{"compound": "tungsten (W)", "space_group": "Im3̄m, cubic", "system": "silicon atoms randomly occupying tungsten lattice sites, 12.0 for every 100 atomic sites of the perfect crystal", "method": "r²SCAN on PBEsol geometries", "estimated relative weight of W states in the Fermi-level PDOS [%]": 99, "estimated relative weight of Si states in the Fermi-level PDOS [%]": 1}
{"compound": "amorphous In-Ga-O with In:Ga = 2:1", "system": "In atom (bonded to 6 O; 3.96 Å from the defect) at an O vacancy holding one H (charge +1; as H on metal; the missing O was bonded to 2 In and 1 Ga; nearest metals Ga at 1.9 Å, In at 2.0 Å, In at 2.1 Å, Ga at 3.4 Å and In at 3.6 Å)", "method": "DFT-r2SCAN", "remark": "not checked against measurements; a learned potential made the glass; without the cell's charged background, about 0.2 eV higher per unit of positive charge; with the core hole its sign may differ", "initial-state In 1s binding energy relative to the average for indium in the defect-free film [eV]": 0.14, "initial-state In 1s core-level binding energy shift relative to the same atom in the defect-free structure [eV]": 0.12}
{"compound": "CH3CHCH2 adsorbed on Ru(10-15)", "method": "detailed balance with unit sticking on r²SCAN+rVV10//rev-vdW-DF2", "remark": "the same calculation in rev-vdW-DF2 missed its lab check on binding energies", "log₁₀ of the desorption rate coefficient in s⁻¹ at 200 °C": -5.0, "log₁₀ of the desorption rate coefficient in s⁻¹ at 300 °C": -1.2, "log₁₀ of the desorption rate coefficient in s⁻¹ at 400 °C": 1.4}
{"compound": "neutral H atom interacting with a neutral Pb atom in vacuum", "system": "lowest state found, referenced to the free atoms", "method": "scalar-relativistic PBE0", "remark": "not checked against measurements; lacks spin-orbit coupling, which matters here", "interatomic potential energy U(r) at r = 1 Å [eV]": 11.20, "interatomic potential energy U(r) at r = 1.1 Å [eV]": 6.188, "interatomic potential energy U(r) at r = 1.2 Å [eV]": 2.897, "interatomic potential energy U(r) at r = 1.3 Å [eV]": 0.742, "interatomic potential energy U(r) at r = 1.4 Å [eV]": -0.650, "interatomic potential energy U(r) at r = 1.5 Å [eV]": -1.524}
{"compound": "polar orthorhombic (Pca21) HfO₂ with In on 6.25% of the cation sites and compensating vacancies on 1.56% of the O sites", "system": "(111) film, +2% biaxial strain, Hf₃₀In₂O₆₃ SQS cell, single domain, axis 1 = long axis, axis 3 ∥ P (fluorite reference)", "method": "r²SCAN+rVV10", "clamped-ion contribution to the piezoelectric constant e33 [C/m²]": 0.56, "e33 − e33^(0), with e33^(0) the clamped-ion term [C/m²]": -1.86, "clamped-ion elastic stiffness C33 [GPa]": 432}
{"compound": "diamond cubic Si", "space_group": "Fd-3m", "system": "Sb on Si's site next to interstitial N, net spin 0 μB at charge +2 and 1 μB at charge +1", "method": "DFT-r2SCAN", "remark": "other motions may carry the capture; one charge would lose its carrier to a band; such barriers missed their lab check, and real ones can be far lower", "Marcus barrier for electron capture in charge state +2 [eV]": 1.18}
{"compound": "amorphous In-Zn-O with In:Zn = 2:1", "system": "Zn atom (bonded to 4 O at 1.87 to 2.33 Å), defect-free, melt-quenched sample 1", "method": "HSE06 on r²SCAN geometries", "remark": "such values missed their lab check; a learned potential made the glass", "C_Q(⁶⁷Zn) [MHz]": 36.6}
{"compound": "Sb_6/TiN(100) (clean surface)", "system": "lowest-energy structure found, unreacted with the surface", "method": "RPBE", "remark": "the same calculation in r2SCAN+rVV10 missed its lab check", "average adatom–adatom binding energy per atom of the cluster, isolated-adatom reference (positive = attractive) [eV]": 0.35, "detachment energy of one atom to an isolated adatom [eV]": 0.19, "mean adsorption energy per atom relative to free atoms (positive = exothermic) [eV]": 2.20, "E_4 + E_2 − EN (adsorbed clusters, N the total number of atoms) [eV]": 0.12, "E_3 + E_3 − EN (adsorbed clusters, N the total number of atoms) [eV]": -0.05}
{"compound": "Al3Ti", "space_group": "I4/mmm", "system": "Al-Ti divacancy, D022 structure", "method": "RPBE", "remark": "the same calculation in r2SCAN missed its lab check on diffusion in compounds", "Em in the basal plane [eV]": 1.28, "sum of defect formation energy and basal-plane migration barrier, stoichiometric crystal at 300 °C [eV]": 4.37}
{"compound": "β-Si3N4", "space_group": "P63/m", "system": "In on Si's site, charge -3, In relaxed off the site, like an interstitial beside a vacancy, no free-carrier scattering, averaged over directions", "method": "PBEsol (partly with r²SCAN force constants) + T-matrix and Boltzmann transport", "remark": "the same calculation in r2SCAN missed its lab check on dopants that give free carriers; the defect's scattering is probably a little low; this method makes the pure crystal's conductivity far too high", "phonon thermal conductivity at 300 K and a defect density of 1 × 10¹⁷ cm⁻³ [W/(m·K)]": 162, "phonon thermal conductivity at 300 K and a defect density of 1 × 10¹⁸ cm⁻³ [W/(m·K)]": 154, "lattice thermal conductivity κl (300 K, 1e19 defects/cm³) [W/(m·K)]": 118, "lattice contribution to the thermal conductivity at 300 K with 1 × 10²⁰ defects per cm³ [W/(m·K)]": 49.7}
{"compound": "amorphous InGaZnO4 with 6.9 OH per nm²", "system": "reaction C6H6N* + H* → aniline at a full inhibitor layer of aniline (bound by aniline + OH* → C6H6N* + H2O; 4.3 per nm²), 1.16 nm² cell", "method": "transition-state theory on optB88-vdW//r²SCAN+rVV10", "remark": "r2SCAN+rVV10 missed its lab check on layers' densities and losses; one patch of a glass that a learned potential made; the slab has a lower form", "kB T² d ln k_fwd/dT at 250 °C [eV]": 1.42, "log10[k₊ (s⁻¹)] for the forward reaction at 250 °C": -0.3, "log10(k_rev/s⁻¹) at 250 °C": 5.2, "Arrhenius activation energy for product desorption into the gas phase at 250 °C [eV]": 0.94, "common logarithm of k_des in s⁻¹ for the volatile product at 250 °C": 9.1}
{"compound": "gas-phase dissociation BCl2(NMe3) → BCl(NMe3) + Cl", "method": "r²SCAN-D4//ωB97X-D3(BJ)", "remark": "not checked against measurements", "BDE at 0 K [eV]": 4.68}
{"compound": "second intermediate in the aqueous cleavage of the Ge-Ge bond of Ge(OGeH3)3-GeH3 (a cluster model of germanium under its native oxide) by water", "system": "3 further explicit waters, in pure water, associative path; at this point: with the bond broken and a new group on the center", "method": "ωB97M-V/SMD//B3LYP-D4", "net atomic charge of the germanium centre from intrinsic atomic orbitals [e]": 1.74, "IAO charge on the leaving Ge [e]": -0.37}
{"compound": "an isolated pair of neutral Al and S atoms", "system": "lowest electronic state found, relative to the separate atoms", "method": "scalar-relativistic CCSD(T)", "remark": "not checked against measurements", "interatomic potential energy U(r) at r = 0.9 Å [eV]": 82.10, "interatomic potential energy U(r) at r = 1 Å [eV]": 55.98, "interatomic potential energy U(r) at r = 1.1 Å [eV]": 37.96, "interatomic potential energy U(r) at r = 1.2 Å [eV]": 24.71, "interatomic potential energy U(r) at r = 1.3 Å [eV]": 14.90, "interatomic potential energy U(r) at r = 1.4 Å [eV]": 7.884}
{"compound": "amorphous HfO2 on monolayer MoS2", "system": "O atom (bonded to 1 O at 1.46 Å and 3 Hf at 2.21 to 2.38 Å; 1.5 Å from the defect's centre; 2.7 Å into the amorphous HfO2 from the interface) at an O dangling bond (backed by two Hf) (charge +1; 1.8 Å into the amorphous HfO2 from the interface) in a stack", "method": "HSE06 ΔSCF on HSE06+D3(BJ) geometries", "remark": "atoms' shifts narrowly missed their lab check; one small model of the interface", "O 1s CLS vs. mean BE inside defect-free a-HfO₂ [eV]": 2.89}
{"compound": "gaseous Rh(O)H2", "system": "name: dihydridooxorhodium", "method": "B2GP-PLYP-D3(BJ)//ωB97X-D3(BJ)", "remark": "not checked against measurements", "VIE [eV]": 9.39, "adiabatic IP (cation undergoes rearrangement) [eV]": 8.49, "EA (vertical) [eV]": 2.19, "EA (adiabatic) [eV]": 2.36, "VDE (anion) [eV]": 2.55}
{"compound": "the reaction Ni(EtCp)2(g) + 2 SiH3CH3(g) → NiSi2(s) + 2 cyclo[C(CCH2)CHCHCHCH](g) + 6 H2(g) + 2 CH3(g)", "method": "ωB97M(2) with measured sublimation enthalpies and rev-vdW-DF2's formation energy of the solid", "remark": "the same calculation in ωB97M-V missed its lab check", "ΔrH(298 K) [eV]": 9.06}
{"compound": "gaseous LuBr2", "system": "name: lutetium dibromide", "method": "ωB97M-V//ωB97X-D3(BJ)", "Lu 6s character of the vertically ionized orbital [%]": 65, "Lu 5d character of the vertically ionized orbital [%]": 14, "Br 4p character of the vertically ionized orbital [%]": 5, "ionized-orbital character not attributable to occupied free-atom shells (vertical ionization) [%]": 15, "root-mean-square radius of the orbital emptied on vertical ionisation [Å]": 1.9}
{"compound": "rutile TiO₂/SiO₂ (001) superlattice", "system": "3 then 1 cation planes per repeat, zero-stress cell, Amm2 (No. 38), axes as in ideal rutile, a ≤ b", "method": "r²SCAN+rVV10", "remark": "not checked against measurements", "lattice parameter a [Å]": 4.478, "b-axis length [Å]": 4.478, "lattice parameter c [Å]": 2.896, "volume per formula unit [Å³]": 29.04, "largest cell-angle deviation Δθ_max from 90° [deg]": 0.2}
{"compound": "CCHCH(C)O adsorbed on Ir(111)", "method": "rev-vdW-DF2", "q_Bader(ads) [e]": -0.99, "adsorbate-induced work function change, one adsorbate per 1.03 nm² [eV]": -0.47, "wavenumber of the stiffest harmonic adsorbate mode [1/cm]": 3067}
{"compound": "wurtzite AlN doped with 16.7% Gd on the cation sites", "system": "zero stress, one Al₄₀Gd₈N₄₈ special quasirandom structure (SQS), single-domain", "method": "DFT-HSE06", "remark": "not checked against measurements", "stiffness matrix element C11 [GPa]": 312, "stiffness matrix element C12 [GPa]": 135, "stiffness matrix element C13 [GPa]": 115, "stiffness matrix element C33 [GPa]": 297, "stiffness matrix element C44 [GPa]": 93}
{"compound": "(Si_Hf, V_O) defect pair at the 180° domain wall parallel to (010) in the polar orthorhombic Pca2₁ phase of Hf₀.₅Zr₀.₅O₂", "system": "with the tetragonal pattern reversed and the polar layers in register, which is locally Pbca, cations ordered in planes that alternate along c, charge 0, defect at (0, 0, 0) and (0.25, -0.25, -0.25) of the non-polar parent's cell, 3-fold O site, one defect per 53 Å² of wall", "method": "HSE06 on r²SCAN+rVV10 geometries", "remark": "not checked against measurements; the defect partly reverses its neighbours", "E_bind (defect–wall, positive when attractive) [eV]": -0.068, "defect energy offset between the two domains, magnitude [eV]": 0.079}
{"compound": "monoclinic hafnium oxide", "system": "Se_O center, 3-fold Hf-coordinated O site, mean distance 2.08 Å, total magnetic moment 1 μB for q = +3 and 0 μB for q = +2", "method": "DD-r²SCAN + one-dimensional multiphonon theory with HSE06 coupling", "remark": "it has rearranged away from the named sites; one charge is never the lowest (negative U); the host also self-traps holes; other routes probably dominate; the repulsion is overstated; such values missed their lab check badly, and real capture can be far faster", "direct NMP hole capture cross section, 300 K, charge state +2 [cm²]": 1.4e-23}
{"compound": "fluorinated β-Ga2O3(010), with 2.9 terminal F and 8.7 bridging F per nm²", "system": "etch step *GaF2 + HF(g) → *GaF2-F + H (on 1 F) (HF splitting its H-F bond), at a site with one Ga that starts bonded to F at 1.75, F at 1.99, O at 1.87, O at 1.87 and O at 2.05 Å, 1.37 nm² cell", "method": "HSE06-D3(BJ)//r²SCAN+rVV10", "remark": "the path only exchanges a proton, and ends with the molecule whole; the surface is metastable, as it has a lower form", "calculated thin-slab energy gap with the products still on the surface, taking surface states into account [eV]": 4.51}
{"compound": "the transition state of the gas-phase reaction CH3CH2OH + SiH(NH2)3 → H2 + Si(NH2)3(OCH2CH3)", "system": "singlet path; second reactant: a molecular model of a hydride on nitride; surface modeled: silicon nitride", "method": "ωB97X-D3(BJ)", "magnitude of ν_imag [1/cm]": 976, "d(H–Si) of the additional bond between the reactants [Å]": 1.92, "Mayer bond order of the extra hydrogen–silicon bond connecting the two reactant fragments": 0.15, "net charge of the first reactant fragment from Hirshfeld population analysis [e]": 0.11}
{"compound": "amorphous ZrO2 between TiN(001) electrodes with 5.2 more O per nm²", "system": "N atom (bonded to 5 Ti at 2.12 to 2.15 Å and 1 Zr at 2.64 Å; in the electrode's outer plane) in a stack", "method": "DFT-r2SCAN", "remark": "one small model of the interface", "Bader atomic charge QB(N) in the electronic ground state [e]": -1.73}
{"compound": "MgAlSi", "space_group": "Pnma, orthorhombic", "system": "relaxed using the r2SCAN functional, b the shortest axis and c the longest", "method": "HSE06 + Boltzmann transport with a constant mean free path", "remark": "not checked against measurements", "[ρ(B) − ρ(0)]/ρ(0) (orbital, B ⊥ J, mean of three axes, Bλ = 100 T nm) [%]": 2.8, "[ρ(B) − ρ(0)]/ρ(0) (orbital, B ⊥ J, mean of three axes, Bλ = 1000 T nm) [%]": 58, "orbital magnetoresistance with field parallel to current (average of three axes, B times mean free path = 100 T nm) [%]": 1.5, "orbital magnetoresistance with field parallel to current (average of three axes, B times mean free path = 1000 T nm) [%]": 28}
{"compound": "CH3 adsorbed on Al-terminated θ-CuAl2(001) precovered with 6.8 CH3 per nm²", "system": "1.46 nm² surface supercell", "method": "r²SCAN+rVV10//rev-vdW-DF2", "remark": "the same calculation in rev-vdW-DF2 missed its lab check on clean surfaces; the surface itself rearranges", "E_ads (negative if bound) [eV]": -1.73, "ΔΔE_ads vs. clean surface (positive = weaker binding) [eV]": 0.37}
{"compound": "polar orthorhombic (Pca21) ZrO2 with B on 6.25% of the cation sites and compensating vacancies on 1.56% of the O sites", "system": "stress-free, one quasi-random Zr30B2O63 cell, uniform polarization reversal through the tetragonal structure", "method": "DFT (LDA)", "remark": "not checked against measurements; the tetragonal structure is distorted", "energy difference between the reversed and initial states at fixed dopant positions [meV per formula unit]": 5.7, "spontaneous polarization Ps (half the switched charge along c) [μC/cm2]": 47.4}
{"compound": "the reaction CH4* → CH3* + H* on Si-terminated tetragonal WSi2(112)", "method": "rev-vdW-DF2", "d(C–H) at the transition state for the bond being cleaved [Å]": 1.41, "ν‡ (magnitude of the imaginary frequency, fixed slab) [1/cm]": 1261, "Bader charge on the adsorbate in the transition state (net) [e]": -0.34, "ZPE(TS) − ZPE(reactant state) [eV]": -0.13}
{"compound": "a-Al₂O₃ with an OH site density of 7.2 sites/nm²", "system": "reaction O-H* + Mo(PhEt)2 → O-Mo(PhEt)(PhEt·H)* (Mo(PhEt)2 = bis(ethylbenzene)molybdenum) at a full inhibitor layer of (dimethylamino)trimethylsilane (bound by SiMe3(NMe2) + H* → SiC3H9* + C2H7N; 2.7 per nm²), 1.11 nm² surface unit cell", "method": "rev-vdW-DF2//r²SCAN+rVV10", "remark": "not checked against measurements; a spectator ligand has slipped on or left its metal; crowded by its periodic images; one patch of a glass that a learned potential made; the slab has a lower form", "activation energy from the adsorbed state [eV]": 4.30}
{"compound": "reactant complex of the gas-phase ligand exchange Al(CH3CH(CH3)O)(CH3)2 + SiH3N(CH3)2 → Al(CH3CH(CH3)O)(N(CH3)2)(CH3) + SiH3CH3", "system": "2S+1 = 1", "method": "PW6B95-D3(BJ)//ωB97X-D3(BJ)", "remark": "not checked against measurements", "ΔH_298 with respect to the isolated reactants [kJ mol⁻¹]": -106.5}